DFT results

r2SCAN run on amorphous phase of InGaZnO4 (3 K/ps quench), Ga atom (bonded to 5 O; 3.36 Å from the defect) at an O vacancy (charge +2; the missing O was bonded to 1 In, 1 Ga and 2 Zn; nearest metals Zn at 2.1 Å, Zn at 2.3 Å, In at 2.5 Å, Zn at 3.0 Å and Ga at 3.1 Å) (remark: not checked against measurements; a learned potential made the glass; includes a lasting rearrangement of the glass; without the cell's charged background, about 0.2 eV higher per unit of positive charge; with the core hole its sign may differ) finished: initial-state ΔBE(Ga 1s) vs. the Ga mean in the defect-free film = 0.17 eV, ΔEB(Ga 1s, initial state) with respect to the same site in the defect-free cell = 0.10 eV
r2SCAN run on a-InGaZnO (In:Ga:Zn = 1:3:2), Ga atom (bonded to 4 O; 2.59 Å from the defect) at an O vacancy (charge 0; the missing O was bonded to 1 In, 1 Ga and 1 Zn; nearest metals Zn at 1.7 Å, In at 2.0 Å, Ga at 2.6 Å, Zn at 3.2 Å and Ga at 3.6 Å) (remark: not checked against measurements; a learned potential made the glass; with the core hole its sign may differ) finished: initial-state ΔBE(Ga 1s) vs. the Ga mean in the defect-free film = 0.65 eV, ΔEB(Ga 1s, initial state) with respect to the same site in the defect-free cell = 0.41 eV